Calculated properties

With WC, we obtain for t-zirconium(IV) oxide (remark: doubtful: it includes the strain energy of another functional's geometry) an energy per atom referenced to the Pca21 structure of 8.24 meV per atom.

With DFT-r2SCAN, we obtain for cobalt arsenide sulfide (Pmn2_1, orthorhombic) (P21 starting geometry) an energy per atom referenced to the Pca21 structure of -6.01 meV per atom.

With PBE0, we obtain for cobalt phosphosulphide (P2_1/c, monoclinic) (remark: doubtful: it includes the strain energy of another functional's geometry) an energy per atom referenced to the Pca21 structure of 2.99 meV per atom.

With PET-OMAD-S (machine-learned potential), we obtain for beryllium silicon nitride (P3m1, trigonal) an energy per atom referenced to the Pca21 structure of 56.11 meV per atom.